Calculated properties

crystal  theory  remark  thermochemical threshold at 0 K [eV]
the gas-phase ion-pair formation e⁻ + Ir(MeCp)(C2H4) → Ir(MeCp)⁻ + C2H4⁺ + e⁻  r²SCAN-D4//ωB97X-D3(BJ)  not checked against measurements  12.07
YH2⁺ + H + 2e⁻ channel in electron ionization of gaseous YH3  PBE0-D3(BJ)//ωB97X-D3(BJ)  not checked against measurements  9.11
dissociative attachment of a free electron to CoOI (gas phase, products CoI⁻ and O)  r²SCAN-D4//ωB97X-D3(BJ)  not checked against measurements; a ground state's spin is unsure  3.04
gas-phase dissociative ionization e⁻ + AlCl(NMe2)2 → Al(NMe2)2⁺ + Cl + 2 e⁻  PBE0-D3(BJ)//ωB97X-D3(BJ)  not checked against measurements  11.48